DyCo12B6 (R-3m): calculated and measured properties

Lattice constant c
- calculated, GGA-PBE: 7.395 Å
- lab: 7.451 Å (SrNi12B6 type, 298 K)

Lattice constant a
- calculated, GGA-PBE: 9.378 Å
- lab: 9.444 Å (SrNi12B6 type, 298 K)
- lab: 9.455 Å (SrNi12B6 type, 298 K)